fcc Fe | PBEsol (remark: not the ground state) | electronic DOS in a window of about ±0.2 eV centered on the Fermi energy: 1.611 states/eV per atom | mean Fermi speed: 3.673 10⁵ m/s | spin polarisation of the electronic states near the Fermi level: 3.06 % | largest local spin magnetic moment μ_spin: 0.885 μ_B; vs lab value: ordered moment = 0.7 μB (fcc, for Fe, metastable fcc phase)